Calculated properties

AlGaIn₅P₇ [R3m, #160], -2.4% (0001) biaxial strain
functional: r2SCAN
directionally averaged hole effective mass (harmonic mean): 0.257 m_0
energy relative to the unstrained structure: 13.98 meV/atom
mean biaxial stress (tension positive): -3.991 GPa

In2AlSb3 [I4/mmm], -1.5% uniaxial strain along [110]
functional: HSE06
D(E) averaged from about 0.2 eV below to about 0.2 eV above E_F: 0.525 states/eV per atom

MgCd2HgS4 [I-42m]
functional: LDA
directionally averaged hole effective mass (harmonic mean): 0.311 m_0

IrMo₄Ti₅ [P4/mmm, #123]
functional: PBEsol
formation energy from the elements: -0.3 eV atom⁻¹

Ga₂Os [Fddd, #70]
functional: PBEsol
elastic-constant Debye temperature T_D: 390.1 K

C₄O₂S₄ [P2₁/c, #14], pressure: 0.5 GPa
functional: HISS
theoretical lowest direct band-gap energy E_dir: 3.927 eV
directionally averaged hole effective mass (harmonic mean): 3.659 m_0

MnCo3Al2Ga2 [P4/mmm], P4/mmm order with 8% unlike pairs
functional: PBEsol
D(E) averaged from about 0.4 eV below to about 0.4 eV above E_F: 0.527 states/eV per atom
spin polarisation of the electronic states near the Fermi level: -5.47 %
maximum site-projected spin moment: 2.120 μ_B

Zr2TiSe6 [P-31m]
functional: rev-vdW-DF2
formation energy from the elements: -1.3 eV atom⁻¹

TiVCSi [P-3m1], -2.4% uniaxial strain along [0001]
functional: AM05
cell volume per atom: 12 Å^3/atom

C10H6Cl6N2O2 [P-1]
functional: GW (G0W0 from r2SCAN)
theoretical lowest direct band-gap energy E_dir: 5.003 eV

In₂MgSiN₄ [I4̄2m, #121], +2.4% (001) biaxial strain
functional: PBEsol
average electron effective mass: 0.18 m_0

VHfS₃Te [P3m1, #156], +3% (0001) biaxial strain
functional: r2SCAN+rVV10
net spin moment: 0.2 μB/atom